Simulation summary

Within r2SCAN meta-GGA, Pt<sub>3</sub>KB<sub>2</sub> (space group #191) is found to have a volume of 14.6 Å^3/atom.

ZnNa<sub>5</sub>SiP (space group #160) was studied in r2SCAN meta-GGA, where its volume equals 22.8 Å^3/atom.

Ta<sub>2</sub>BaLi<sub>2</sub>O<sub>7</sub> (space group #139) was studied in r2SCAN meta-GGA, where its volume equals 12.0 Å^3/atom.

Within DFT (PBE), AlScLi<sub>2</sub> (space group #225) is found to have a volume of 16.9 Å^3/atom.